DFT results

film of Ta$_{2}$Ni (101) [I4/mcm] on NbSe$_{2}$ (0001) [P6$_{3}$/mmc]
functional: r2SCAN+rVV10
interface separation energy: 2.64 J/m^2
shortest nearest-neighbour distance across the interface: 2.28 Å
work function of the film minus that of the substrate: -1.37 eV